Computed values

* amorphous Si3N4 with 4.3 NH2 and 4.3 NH per nm², reaction C8H18O3P* + H* → C8H18 + HO3P* at a full inhibitor layer of octylphosphonic acid (bound by OctPO3H2 + NH2* → PC8H18O3* + NH3; 4.3 per nm²), 1.16 nm² cell: ωB97M-V//r²SCAN+rVV10 (remark: r2SCAN+rVV10 missed its lab check on layers' densities and losses; its edge-sharing tetrahedra may be unusually reactive; one patch of a glass that a learned potential made; the slab has a lower form) energy barrier 3.01 eV
* H/Si(100)-(2×1) at one H per dimer atom, reaction Si-H* + SnCl4 → Si-SnCl3* + HCl, 1.18 nm² supercell: ωB97M-V//r²SCAN+rVV10 (remark: r2SCAN+rVV10 missed its lab check on barriers; an approximate top, which may be no true saddle) activation barrier relative to the adsorbed state 1.43 eV, apparent activation energy relative to the separated reactants 0.92 eV
* bare cubic TaN(100), distorted, reaction hexyne → C6H10* (in which its C bonds to the surface's N; hexyne = 3-hexyne), 1.54 nm² supercell: rev-vdW-DF2//r²SCAN+rVV10 (remark: r2SCAN+rVV10 missed its lab check on barriers; a structure isn't fully relaxed; its electronic state is in doubt; the ideal slab's distortion is peculiar to this cell) activation barrier relative to the adsorbed state 1.35 eV, apparent activation energy relative to the separated reactants -0.72 eV
* clean C54-TiSi2(001) surface, reaction C2H3O2* + H2O → AcOH + OH* at a full inhibitor layer of acetic acid (bound by AcOH → C2H3O2* + H*; 3.2 per nm²), 1.57 nm² supercell: rev-vdW-DF2//r²SCAN+rVV10 (remark: r2SCAN+rVV10 missed its lab check on layers' densities and losses; includes a rearrangement of the surface; the slab has a lower form) activation barrier relative to the adsorbed state 0.68 eV
* amorphous HfO2 surface with 6.7 F atoms per nm², reaction F* + Hf(NEtMe)4 → NEtMe* + HfF(NEtMe)3 (Hf(NEtMe)4 = tetrakis(ethylmethylamido)hafnium), 1.19 nm² supercell: r²SCAN+rVV10 (remark: this method missed its lab check on barriers; a higher saddle may lie on the way; crowded by its periodic images; one patch of a glass that a learned potential made; the slab has a lower form) activation barrier relative to the adsorbed state 0.57 eV, apparent activation energy relative to the separated reactants -2.30 eV
* OH-covered Cu2O(100) (5.6 bridging OH per nm²), a model for native Cu oxide, reaction O-H* + MoO2(acac)2 → O-MoO2(acac)* + Hacac (MoO2(acac)2 = bis(acetylacetonato)dioxomolybdenum), 1.43 nm² supercell: HSE06-D3(BJ)//r²SCAN+rVV10 (remark: r2SCAN+rVV10 missed its lab check on barriers; a lower path may exist; crowded by its periodic images; its electronic state is in doubt; the saddle covers only part of the step) activation barrier relative to the adsorbed state 0.30 eV
* bare W(110), reaction C5H7N2* + H2O → IMe + OH* at a full inhibitor layer of 1,3-dimethylimidazol-2-ylidene (bound by IMe → C5H7N2* + ½ H2; 3.4 per nm²), 1.48 nm² cell: RPBE//r²SCAN+rVV10 (remark: r2SCAN+rVV10 missed its lab check on layers' densities and losses; other bonds change too) activation barrier relative to the adsorbed state 0.65 eV, apparent activation energy relative to the separated reactants 0.83 eV, reaction energy before product desorption, relative to the separated reactants 0.02 eV, energy of the separated products relative to the separated reactants -0.95 eV, product desorption energy -0.97 eV
* α-cristobalite SiO2(101) slab with 4.9 Si-H terminations per nm² of surface, reaction Si-H* + RuO4 → Si-(RuO4·H)*, 1.63 nm² supercell: HSE06-D3(BJ)//r²SCAN+rVV10 (remark: r2SCAN+rVV10 missed its lab check on barriers; a lower, reacted state exists) activation barrier relative to the adsorbed state 0.42 eV
* clean (100)-oriented TiC surface, reaction MoOCl4 → MoCl4* + O*, 1.21 nm² supercell: r²SCAN+rVV10 (remark: this method missed its lab check on barriers) activation barrier relative to the adsorbed state 1.76 eV, apparent activation energy relative to the separated reactants -2.10 eV
* disordered RuO2 layer on Ru(0001), with 3.8 OH per nm² (a model of ruthenium's native oxide), reaction hexyne → C6H9* + H* (by C-H scission; hexyne = 3-hexyne), 1.57 nm² cell: RPBE//r²SCAN+rVV10 (remark: r2SCAN+rVV10 missed its lab check on barriers; its electronic state is in doubt; one patch of a glass that a learned potential made) activation barrier relative to the adsorbed state 0.97 eV, apparent activation energy relative to the separated reactants 1.66 eV
* bare molybdenum(110), reaction CH3O3S* + H2 → MeSO3H + H* at a full inhibitor layer of methanesulfonic acid (bound by MeSO3H → CH3SO3* + ½ H2; 5.9 per nm²), 1.54 nm² supercell: RPBE//r²SCAN+rVV10 (remark: r2SCAN+rVV10 missed its lab check on layers' densities and losses; a higher saddle may lie on the way; an unconfirmed saddle) activation barrier relative to the adsorbed state 1.00 eV, apparent activation energy relative to the separated reactants 1.18 eV, maximum activation energy from any minimum along the reaction path 1.18 eV
* Ge(100)-(2×1), with one H on each dimer atom, reaction Ge-H* + HfCl4 → Ge-HfCl3* + HCl, 1.28 nm² cell: HSE06-D3(BJ)//r²SCAN+rVV10 (remark: r2SCAN+rVV10 missed its lab check on barriers) activation barrier relative to the adsorbed state 1.47 eV, apparent activation energy relative to the separated reactants 0.68 eV
* fully OH-covered 4H-SiC(0001) with one OH on each top Si site, reaction O-H* + Hf(OtBu)4 → O-Hf(OtBu)3* + tBuOH (Hf(OtBu)4 = tetrakis(tert-butoxo)hafnium), 1.80 nm² supercell: optB88-vdW//r²SCAN+rVV10 (remark: r2SCAN+rVV10 missed its lab check on barriers; on the hexagonally stacked one of this polytype's two terraces) activation barrier relative to the adsorbed state 0.50 eV, apparent activation energy relative to the separated reactants -0.61 eV
* bare rhodium(111), reaction [C4H9S]* + MoCl5 → Cl* + [C4H9S]MoCl4 at a full inhibitor layer of butanethiol (bound by BuSH → C4H9S* + ½ H2; 7.0 per nm²), 0.99 nm² supercell: r²SCAN+rVV10 (remark: not checked against measurements; a surface atom is drawn up, over an unknown barrier; an inhibitor lifts off the surface, over an unknown barrier; from a constrained structure, not a true saddle; r2SCAN+rVV10's magnetism here may be an artefact; the adsorbed precursor is ionized, so this holds only at about one per cell) activation barrier relative to the adsorbed state 3.96 eV
* a-Al2O3 slab with 7.2 surface OH per nm², reaction C4H10O3P* + H2O → BuPO3H2 + OH* at a full inhibitor layer of butylphosphonic acid (bound by BuPO3H2 + OH* → PC4H10O3* + H2O; 5.4 per nm²), 1.11 nm² supercell: optB88-vdW//r²SCAN+rVV10 (remark: r2SCAN+rVV10 missed its lab check on layers' densities and losses; one patch of a glass that a learned potential made; the reference surface relaxed to a lower form; the slab has a lower form) activation barrier relative to the adsorbed state 0.91 eV, apparent activation energy relative to the separated reactants 0.54 eV
* bare W2N(001) with the tetragonal β-Mo2N structure, reaction HfCl4 → HfCl3* + Cl*, 1.46 nm² supercell: r²SCAN+rVV10 (remark: this method missed its lab check on barriers; the slab has a lower form) activation barrier relative to the adsorbed state 0.83 eV, apparent activation energy relative to the separated reactants -3.93 eV